Simulation summary

| Compound | Space group | Functional | Largest atomic moment [μB] | Magnetisation [T] | Lead of parallel spins over the best other order [meV per magnetic atom] |
|---|---|---|---|---|---|
| V$_{2}$Co$_{3}$O$_{8}$ | R$\bar{3}$m, #166 | r2SCAN+U | 2.60 | 0.73 | 1 |